Calculated properties

Compound & Case & Method & Remark & Fermi level, counted upwards from the conduction band minimum, at which the ion takes two electrons and parts into a neutral O vacancy and a distant ion (charge +1) [eV] \\
\hline
substitutional Cl at the O site in a-InGaZnO with In:Ga:Zn = 1:3:2 & at an O site originally bonded to Ga at 1.82 Å, Ga at 1.88 Å, Zn at 1.94 Å & HSE06 (relaxed in HSE06) & a learned potential made the glass; not checked against measurements; one site in one model & 0.06 \\
Cl occupying the oxygen site in a-InGaZnO4 cooled from the melt at 3 K/ps & at an O site originally bonded to Ga at 1.88 Å, Zn at 2.02 Å, Zn at 2.10 Å, In at 2.29 Å & DD-PBE0 & a learned potential made the glass; not checked against measurements; one site in one model; includes a lasting rearrangement of the glass & 0.24 \\
Cl on O's site in amorphous In-Ga-Zn oxide (In:Ga:Zn = 3:2:1) & mean over sites & r²SCAN & a learned potential made the glass; not checked against measurements; some of the neutral vacancies are shallow in r2SCAN, and may ionise in a larger cell & 0.83 \\
substitutional F at the O site in a-InGaZnO with In:Ga:Zn = 2:1:2 & at an O site originally bonded to Zn at 2.03 Å, Zn at 2.08 Å, In at 2.11 Å, In at 2.25 Å & HISS & a learned potential made the glass; not checked against measurements; one site in one model; includes a lasting rearrangement of the glass & 0.41 \\
substitutional F at the O site in a-InGaZnO with In:Ga:Zn = 1:3:6 & at an O site originally bonded to Ga at 1.83 Å, Zn at 2.04 Å, In at 2.13 Å & HISS & a learned potential made the glass; not checked against measurements; one site in one model & -0.17 \\